{"compound": "Mo2S3Se", "system": "sheet, -0.5% biaxial strain in its plane", "method": "revPBE", "remark": "doubtful", "ionisation energy [eV]": 5.37}
{"compound": "copper aluminium ditelluride", "system": "atomically thin sheet, +1.5% in-plane uniaxial strain perpendicular to the shortest lattice vector", "method": "HSEsol", "ionisation energy [eV]": 5.11}